| formula | functional | calculated min. direct gap [eV] |
|---|---|---|
| double perovskite LiLa$_{2}$NbO$_{6}$ | DFT-HSE06 | 5.16 |